With DFT (r2SCAN), we obtain for a Ga atom (bonded to 4 O; 3.74 Å from the defect) at interstitial H (charge -1; as a hydroxyl; nearest metals Zn at 2.5 Å, Ga at 2.5 Å, Ga at 2.6 Å, Ga at 2.6 Å and Ga at 2.8 Å) in a-GaZnO (Ga:Zn = 5:1) (remark: not checked against measurements; a learned potential made the glass; metals trap two of the electrons; without the cell's charged background, about 0.2 eV higher per unit of positive charge; with the core hole its sign may differ) an initial-state Ga 1s core-level binding energy shift relative to the Ga average in the defect-free film of -0.01 eV and an initial-state chemical shift of the Ga 1s XPS binding energy from the same atom's defect-free value of 0.00 eV.